With PET-OMat-S (machine-learned potential), we obtain for PbFe₂Sr₃O₉ [P3̄m1] (remark: without LO-TO splitting) a highest phonon wavenumber at q = 0 (without LO–TO splitting) of 669 cm⁻¹.

Calculations on Sr5Ba [P4/mmm] with GGA-PBEsol yield a near-Fermi-level density of states (DOS, window half-width ≈ 0.2 eV) of 1.169 states/eV per atom, a Voigt–Reuss–Hill shear modulus of 6.81 GPa, an isotropic Young's modulus in the Voigt–Reuss–Hill (VRH) scheme of 17.19 GPa, a single-crystal elastic constant C11 of 14.80 GPa, a single-crystal elastic constant C12 of 10.54 GPa and a single-crystal elastic constant C13 of 10.79 GPa.

Calculations on C₂H₇N₃O₂ [P1̄] (pressure: 2 GPa) with HISS yield an electron effective mass of 2.73 m0.

With PET-OMat-S (machine-learned potential), we obtain for Zn₇Ru [Fm3̄m] a Voigt–Reuss–Hill shear modulus of 41.51 GPa, an isotropic Young's modulus in the Voigt–Reuss–Hill (VRH) scheme of 109.4 GPa, a single-crystal elastic constant C11 of 131.5 GPa, a single-crystal elastic constant C12 of 84.87 GPa, a single-crystal elastic constant C44 of 61.08 GPa and a Poisson's ratio (Voigt–Reuss–Hill average) of 0.318.